## ZrTiZnGa (I-4m2)
r²SCAN results
density of states within about 0.4 eV of the Fermi level: 0.719 states/eV per atom

## Ru₃RhAl₈ (Immm, No. 71)
BEEF-vdW results
density of states within about 0.4 eV of the Fermi level: 0.349 states/eV per atom
energy of mixing from RuAl2 and RhAl2 in the I4/mmm structure: 15.63 meV/atom

## Cr₂Fe (Fmmm, No. 69)
PBEsol results
density of states within about 0.4 eV of the Fermi level: 0.923 states/eV per atom
spin polarisation near the Fermi level: 10.55 %
largest spin moment on one atom: 1.929 μB

## ScMnFe₄ (F4̄3m, No. 216)
HSE06 results
density of states within about 0.4 eV of the Fermi level: 0.605 states/eV per atom
spin polarisation near the Fermi level: -52.16 %
largest spin moment on one atom: 4.194 μB

## Mg₆VFeO₈ (P4/mmm, No. 123), neutral missing oxygen atom (next to 2 Fe and 4 Mg), 32-atom simulation cell
v2-sregTM results
density of states within about 0.4 eV of the Fermi level: 0.221 states/eV per atom
spin polarisation near the Fermi level: 26.87 %
net spin moment of the cell: 11.97 μB
largest spin moment on one atom: 3.137 μB

## antiperovskite Co₄N, substitutional phosphorus impurity at the nitrogen site, 1/8 substitution
LDA results
density of states within about 0.4 eV of the Fermi level: 1.294 states/eV per atom
spin polarisation near the Fermi level: -63.21 %
net spin moment of the cell: 45.7 μB
largest spin moment on one atom: 1.903 μB

## In3Ga3AsSb5 (Cm)
r²SCAN+SOC results
density of states within about 0.4 eV of the Fermi level: 0.050 states/eV per atom

## NiCu3 (P4/mmm), neutral O interstitial, 32-atom cell
WC results
density of states within about 0.4 eV of the Fermi level: 0.735 states/eV per atom

## A15 V3Au (Pm-3n), Fe substituting for Au, 1 in 8
r²SCAN+rVV10 results
density of states within about 0.4 eV of the Fermi level: 1.250 states/eV per atom

## BaIn₆AlGa (P4mm, No. 99)
HSE06 results
density of states within about 0.4 eV of the Fermi level: 0.419 states/eV per atom

## Nb12Pd3In (Pmmm), neutral Nb vacancy (site 5 of 5), 32-atom cell
mBEEF results
density of states within about 0.4 eV of the Fermi level: 0.993 states/eV per atom

## Ta₇NbN₄ (P3m1, No. 156)
HISS results
density of states within about 0.4 eV of the Fermi level: 0.341 states/eV per atom

## NiCuAl₂ (Fm3̄m, No. 225), substitutional zinc impurity at the aluminum site, 1/16 substitution
rVV10 results
density of states within about 0.4 eV of the Fermi level: 0.250 states/eV per atom

## Hf₃TiBi₄ (Pmmn, No. 59), neutral bismuth-on-titanium antisite, 32-atom simulation cell
r²SCAN+D3(BJ)-ATM results
density of states within about 0.4 eV of the Fermi level: 0.620 states/eV per atom

## Hf₆FeNi (C2/m, No. 12), neutral missing hafnium atom (12-fold site), 32-atom simulation cell
PBEsol results
density of states within about 0.4 eV of the Fermi level: 1.039 states/eV per atom

## Pt₄BiSb₃Se₄ (Cm, No. 8)
LDA results
remark: doubtful: the average over energy may be far from the value at the Fermi level itself, and can even change the other way
density of states within about 0.4 eV of the Fermi level: 0.420 states/eV per atom

## A15 Mo₃Ge (Pm3̄n, No. 223), substitutional bismuth impurity at the molybdenum site, 1/24 substitution
SG4 results
density of states within about 0.4 eV of the Fermi level: 0.548 states/eV per atom

## Mn₄Al₄SiGe₃ (I4mm, No. 107)
r²SCAN results
density of states within about 0.4 eV of the Fermi level: 0.371 states/eV per atom
spin polarisation near the Fermi level: 15.46 %
largest spin moment on one atom: 2.272 μB

## La2NiGa10 (I4/mmm)
vdW-DF3-opt1 results
density of states within about 0.4 eV of the Fermi level: 0.286 states/eV per atom

## Zr₃Ti₃Ge₂Si (P31m, No. 157), substitutional bismuth impurity at the germanium site, 1/12 substitution
PBEsol results
density of states within about 0.4 eV of the Fermi level: 0.705 states/eV per atom

## AgCu₃In (P1̄, No. 2)
r²SCAN+SOC results
density of states within about 0.4 eV of the Fermi level: 0.290 states/eV per atom

## La₈As₅P (I4̄, No. 82), substitutional antimony impurity at the arsenic site (site 2 of 2), x_Sb = 10%
r²SCAN results
density of states within about 0.4 eV of the Fermi level: 0.797 states/eV per atom

## Sc₃Ir₂Zn (P4/mmm, No. 123), neutral iridium-on-zinc antisite, 24-atom simulation cell
vdW-DF2 results
density of states within about 0.4 eV of the Fermi level: 0.512 states/eV per atom

## Au₇GaSn₂Sb₂ (I4/mmm, No. 139), neutral gallium-on-antimony antisite, 24-atom simulation cell
BEEF-vdW results
density of states within about 0.4 eV of the Fermi level: 0.425 states/eV per atom